Compound & Symmetry & Theory & Remark & Result \\
\hline
Mn₂ZrF₈ & I4̄, tetragonal & r2SCAN+U & - & rigidity modulus 36.9 GPa; Young's modulus 97.3 GPa; Poisson's ratio 0.32; crystal density 4.32 g/cm^3; bulk modulus of elasticity 88.4 GPa; universal anisotropy 0.43 \\
Mg₄IrPd₃ & P4/mmm, tetragonal & r2SCAN meta-GGA & metallic, and in good metals electrons carry most of the heat & K/G 2.49; longitudinal acoustic velocity 4.66 km s⁻¹; transverse elastic wave velocity v_t 2.38 km s⁻¹; average elastic wave velocity v_m 2.67 km s⁻¹; T_Debye 319 K; amorphous limit of the lattice thermal conductivity 0.85 W/m-K \\
Ni₃Cu₃In₂ & Pmmm, orthorhombic & r2SCAN meta-GGA & - & CIE 1976 lightness 79; CIELAB a* 0.00; CIE b* 1; C* (CIELAB color) 1 \\
Sc2Co3Cu & R-3m & r2SCAN meta-GGA & - & scandium electric field gradient (V_zz) -0.81 ×10²¹ V/m²; (V_xx − V_yy)/V_zz at the Sc site 0.00; magnitude of the Sc quadrupole coupling constant 4.32 MHz; highest nuclear quadrupole resonance frequency of scandium 0.925 MHz; cobalt electric field gradient (V_zz) -1.60 ×10²¹ V/m²; (V_xx − V_yy)/V_zz at the Co site 0.38 \\
Ca(BF₄)₃ & P6₃/m, hexagonal & r2SCAN meta-GGA & - & magnetic moment 0.1 μB/atom \\
ordered Mo₃Ge₀.₇₅Si₀.₂₅ & Pmmm, orthorhombic & r2SCAN meta-GGA & - & volume-normalized absorption cross section of a small nanosphere in water (400–700 nm) 8.4 μm²/μm³; volume-normalized absorption cross section of a small nanosphere in water (700–1350 nm) 4.3 μm²/μm³ \\
Sc₃Pt₂Zn & P3̄m1, trigonal & r2SCAN meta-GGA & - & imaginary dielectric function ε_2 (interband only) at 3 eV 5.3; imaginary dielectric function ε_2 (interband only) at 5 eV 13 \\
β-YF3-type gadolinium trifluoride & - & r2SCAN meta-GGA & - & valence-band effective DOS at 300 K 1.3e+21 cm⁻³; E(VB) − E(VB−1) in the spin channel of the valence-band maximum 0.00 eV; energy offset to the valence-band maximum of the other spin channel 0.16 eV \\
Ti₅Rh₄Ir & P4/mmm, tetragonal & r2SCAN meta-GGA & - & average interband ε₂ between 800 and 2500 nm 32 \\
Dion–Jacobson layered perovskite RbBiNb₂O₇ & - & r2SCAN meta-GGA & - & magnitude of the Bi quadrupole coupling constant 386 MHz; highest nuclear quadrupole resonance frequency of bismuth 60.6 MHz; niobium electric field gradient (V_zz) 4.40 ×10²¹ V/m²; (V_xx − V_yy)/V_zz at the Nb site 0.30; magnitude of the Nb quadrupole coupling constant 34.0 MHz; highest nuclear quadrupole resonance frequency of niobium 5.63 MHz \\
Rb₅SrNbAs₄ & Cc, monoclinic & r2SCAN+rVV10 & - & calculated electronic band gap 1.1 eV \\
K2Nd2IrO7 & R-3c & r2SCAN meta-GGA & - & ab-plane hole mass 10 m_e; c-axis hole mass m_h,c 20 m_e \\